Computed values

With r2SCAN+rVV10, we obtain for the reaction O-H* + AlMe2(OiPr) → O-AlMe(OiPr)* + CH4 (first ligand exchange) on 2×1-reconstructed silicon (100) surface with each dimer capped by one OH and one H, every OH at the same end along the row (slab area 1.18 nm² per cell) a transition-state shift in the cell's outward dipole with respect to the surface before the reaction step of 0.05 e Å, a q_Hirshfeld(reacting H) at the TS of 0.10 e, a q_Hirshfeld(reacting Al) at the TS of 0.50 e, a q_Hirshfeld(reacting C) at the TS of -0.22 e and a difference in surface-normal dipole per cell, reacted surface without any gaseous product minus the step's starting surface (positive towards the vacuum) of 0.20 e Å. With r2SCAN+rVV10, we obtain for the etch step (*N)2(*NH)HfF + HCl(g) → (*N)2HfClF···*NH2 (HCl adding across the Hf-N back bond (to *NH); Hf in place of the reacting Si atom; the site also has a dative bond to *NH) on β-Si3N4(0001) with surface group densities of 6.0 nm⁻² for NH2 and 6.0 nm⁻² for NH (supercell cross-section 1.50 nm²) a post-reaction outward dipole of the simulation cell minus that of the pre-reaction surface (any gas-phase product excluded) of -0.40 e Å.